DFT (r2SCAN) gives monoclinic PbSi5 [#11] a mean interatomic distance between silicon and its 4 nearest neighbouring atoms of 2.430 angstrom.
DFT (r2SCAN) predicts that SrNiRuSiGe [Imm2] (1 + 1 superlattice) has a mean interatomic distance between silicon and its 4 nearest neighbouring atoms of 2.321 angstrom.